Simulation summary

DFT-r2SCAN predicts that CaRh6SiP3 (space group P-6m2) has a per-atom electron population of the occupied Rh(4d) states of 8.3, an occupied Rh 4d band centre relative to EF of -3.27 eV, a per-atom electron population of the occupied Si(3p) states of 2.7, an occupied Si 3p band centre relative to EF of -4.98 eV, a per-atom electron population of the occupied P(3p) states of 3.5 and an occupied P 3p band centre relative to EF of -5.03 eV.

DFT-r2SCAN gives SrNi2Bi2 (space group P2_1/m) a per-atom electron population of the occupied Ni(3d) states of 9.0, an occupied Ni 3d band centre relative to EF of -1.53 eV, a per-atom electron population of the occupied Bi(6s) states of 1.8, an occupied Bi 6s band centre relative to EF of -11.36 eV, a per-atom electron population of the occupied Bi(6p) states of 3.8 and an occupied Bi 6p band centre relative to EF of -3.25 eV.

DFT-r2SCAN gives La6ZnSn2 (space group P-62m) a per-atom electron population of the occupied La(5d) states of 2.3, an occupied La 5d band centre relative to EF of -1.37 eV, a per-atom electron population of the occupied La(4f) states of 0.1, an occupied La 4f band centre relative to EF of -0.97 eV, a per-atom electron population of the occupied Zn(3d) states of 9.9 and an occupied Zn 3d band centre relative to EF of -7.13 eV.

DFT-r2SCAN predicts that BaFe2GeN2 (space group P2_1/m) has a per-atom electron population of the occupied Ge(4p) states of 3.0, an occupied Ge 4p band centre relative to EF of -2.37 eV, a per-atom electron population of the occupied N(2p) states of 4.1 and an occupied N 2p band centre relative to EF of -4.00 eV.

r2SCAN+rVV10 predicts that C8H15N3O2S (space group P-1) has a per-atom electron population of the occupied C(2p) states of 2.7, an occupied C 2p band center relative to the valence band maximum of -5.51 eV, a per-atom electron population of the occupied H(1s) states of 0.6, an occupied H 1s band center relative to the valence band maximum of -6.10 eV, a per-atom electron population of the occupied O(2p) states of 4.7 and an occupied O 2p band center relative to the valence band maximum of -3.55 eV.

r2SCAN+rVV10 predicts that La8P3Se4F (space group R-3m) has a per-atom electron population of the occupied La(5d) states of 1.9, an occupied La 5d band centre relative to EF of -2.79 eV, a per-atom electron population of the occupied La(4f) states of 0.2, an occupied La 4f band centre relative to EF of -2.30 eV, a per-atom electron population of the occupied P(3p) states of 3.7 and an occupied P 3p band centre relative to EF of -2.77 eV.

DFT-r2SCAN gives Li2Rh2GeO6 (space group C2/m) a per-atom electron population of the occupied O(2p) states of 5.0 and an occupied O 2p band center relative to the valence band maximum of -4.45 eV.

DFT-r2SCAN predicts that Sc4Ru2PdZn (space group R-3m) has a per-atom electron population of the occupied Zn(3d) states of 9.9 and an occupied Zn 3d band centre relative to EF of -7.45 eV.

DFT-r2SCAN gives Ca4Rh7Bi6 (space group Im-3m) a per-atom electron population of the occupied Rh(4d) states of 8.6, an occupied Rh 4d band centre relative to EF of -2.17 eV, a per-atom electron population of the occupied Bi(6s) states of 1.7, an occupied Bi 6s band centre relative to EF of -11.57 eV, a per-atom electron population of the occupied Bi(6p) states of 3.6 and an occupied Bi 6p band centre relative to EF of -3.43 eV.

r2SCAN+rVV10 gives C8H8CuN6O4 (space group P2_1/c) a per-atom electron population of the occupied Cu(3d) states of 9.3, an occupied Cu 3d band center relative to the valence band maximum of -2.74 eV, a per-atom electron population of the occupied C(2p) states of 2.3, an occupied C 2p band center relative to the valence band maximum of -6.47 eV, a per-atom electron population of the occupied O(2p) states of 4.2 and an occupied O 2p band center relative to the valence band maximum of -5.42 eV.

DFT-r2SCAN gives Fe14IrGe (space group Cmmm) a per-atom electron population of the occupied Ge(4p) states of 3.3 and an occupied Ge 4p band centre relative to EF of -4.77 eV.

r2SCAN+rVV10 gives C6H3KN8O9 (space group P-1) a per-atom electron population of the occupied N(2p) states of 2.5, an occupied N 2p band center relative to the valence band maximum of -5.54 eV, a per-atom electron population of the occupied H(1s) states of 0.4 and an occupied H 1s band center relative to the valence band maximum of -6.60 eV.

DFT-r2SCAN gives MnPd2Cu2Au (space group Pmc21) a per-atom electron population of the occupied Mn(3d) states of 5.5, an occupied Mn 3d band centre relative to EF of -3.40 eV, a per-atom electron population of the occupied Pd(4d) states of 9.5, an occupied Pd 4d band centre relative to EF of -2.80 eV, a per-atom electron population of the occupied Cu(3d) states of 9.8 and an occupied Cu 3d band centre relative to EF of -2.35 eV.

DFT-r2SCAN gives Fe5B2 (space group Cmmm) a per-atom electron population of the occupied Fe(3d) states of 6.7, an occupied Fe 3d band centre relative to EF of -2.78 eV, a per-atom electron population of the occupied B(2p) states of 2.8 and an occupied B 2p band centre relative to EF of -5.68 eV.

r2SCAN+rVV10 gives C6H4F2 (space group P21/c) a per-atom electron population of the occupied C(2p) states of 2.7, an occupied C 2p band center relative to the valence band maximum of -4.76 eV, a per-atom electron population of the occupied H(1s) states of 0.7, an occupied H 1s band center relative to the valence band maximum of -5.82 eV, a per-atom electron population of the occupied F(2p) states of 5.3 and an occupied F 2p band center relative to the valence band maximum of -5.66 eV.

r2SCAN+U predicts that PbVF5 (space group I4/m) has a per-atom electron population of the occupied Pb(6s) states of 1.9, an occupied Pb 6s band center relative to the valence band maximum of -6.72 eV, a per-atom electron population of the occupied Pb(6p) states of 0.6, an occupied Pb 6p band center relative to the valence band maximum of -5.65 eV, a per-atom electron population of the occupied V(3d) states of 2.9 and an occupied V 3d band center relative to the valence band maximum of -2.62 eV.

DFT-r2SCAN gives lutetium disilicate (space group P4_32_12) a per-atom electron population of the occupied O(2p) states of 5.1 and an occupied O 2p band center relative to the valence band maximum of -2.35 eV.

r2SCAN+rVV10 gives C26H19N3O6 (space group C2) a per-atom electron population of the occupied N(2p) states of 3.6 and an occupied N 2p band center relative to the valence band maximum of -4.71 eV.

DFT-r2SCAN gives Ba2ZnGa4Al3 (space group P-4m2) a per-atom electron population of the occupied Ga(4p) states of 2.6, an occupied Ga 4p band centre relative to EF of -2.60 eV, a per-atom electron population of the occupied Al(3p) states of 2.3 and an occupied Al 3p band centre relative to EF of -3.19 eV.

DFT-r2SCAN predicts that PdCr6S8 (space group R-3) has a per-atom electron population of the occupied Pd(4d) states of 9.3, an occupied Pd 4d band center relative to the valence band maximum of -1.34 eV, a per-atom electron population of the occupied Cr(3d) states of 4.9, an occupied Cr 3d band center relative to the valence band maximum of -2.88 eV, a per-atom electron population of the occupied S(3p) states of 4.6 and an occupied S 3p band center relative to the valence band maximum of -4.16 eV.

DFT-r2SCAN predicts that SrAg2GaGe (space group I4mm) has a per-atom electron population of the occupied Ge(4s) states of 1.5, an occupied Ge 4s band centre relative to EF of -8.50 eV, a per-atom electron population of the occupied Ge(4p) states of 3.5 and an occupied Ge 4p band centre relative to EF of -2.44 eV.

r2SCAN+rVV10 gives La5ZnTe4 (space group I4/m) a per-atom electron population of the occupied La(5d) states of 2.3, an occupied La 5d band centre relative to EF of -2.37 eV, a per-atom electron population of the occupied La(4f) states of 0.2, an occupied La 4f band centre relative to EF of -2.10 eV, a per-atom electron population of the occupied Zn(3d) states of 9.9 and an occupied Zn 3d band centre relative to EF of -6.92 eV.

r2SCAN+rVV10 gives KAgSbSe3 (space group P2_1/m) a per-atom electron population of the occupied K(3p) states of 6.0, an occupied K 3p band centre relative to EF of -13.84 eV, a per-atom electron population of the occupied Ag(4d) states of 9.8, an occupied Ag 4d band centre relative to EF of -3.95 eV, a per-atom electron population of the occupied Sb(5s) states of 1.8 and an occupied Sb 5s band centre relative to EF of -8.64 eV.

DFT-r2SCAN gives La2LuRhO6 (space group P21/c) a per-atom electron population of the occupied Lu(4f) states of 14, an occupied Lu 4f band center relative to the valence band maximum of -2.80 eV, a per-atom electron population of the occupied Rh(4d) states of 7.3, an occupied Rh 4d band center relative to the valence band maximum of -2.23 eV, a per-atom electron population of the occupied O(2p) states of 4.8 and an occupied O 2p band center relative to the valence band maximum of -3.48 eV.